MoRu [P-6m2], (11-20) surface, 8.2 Å film by optB88-vdW => work function 4.21 eV